First-principles data

[LAK on r2SCAN geometries] low-density amorphous structure of InGaZnO4 at 5.24 grams per cubic centimetre, Ga atom (neighbours O at 1.88, 1.94, 2.00 and 2.04 Å; H at 1.59 Å; nearest metal Zn at 3.06 Å; 1.59 Å from the defect) at an O vacancy holding one H (charge 0; as H on metal; the missing O was bonded to 2 Ga and 1 Zn; nearest metals Ga at 1.8 Å, Ga at 2.0 Å, Zn at 2.3 Å, In at 3.4 Å and In at 3.9 Å) (remark: a learned potential made the glass; it may ionize in a larger cell; this form is never the stable one in HSE06): l = 0 component of the spin population in the atom's PAW augmentation sphere = 0.016 electrons, p-electron spin moment of the atom within its PAW sphere = 0.020 electrons, atomic d spin population ρd within the PAW radius = 0.003 electrons